{"compound": "glassy As2Se3", "system": "reaction As-Se + HF → As-F + H-Se of one molecule with one As-Se bond, for cleavage of one 2.41 Å bond selected for a low transition-state energy, where the attacked As has 3 Se neighbors and the departing Se has 2 As neighbors, with an As–Se–As angle of 89°", "method": "r2SCAN on r2SCAN+rVV10 geometries", "remark": "barely checked against measurements; a learned potential made the glass; probably about 0.2 eV too low, to judge by coupled cluster on molecules", "ΔE‡ (relative to the separated gas molecule and glass) [eV]": 0.71, "energy barrier relative to the most stable pre-reaction complex at the bond [eV]": 1.03}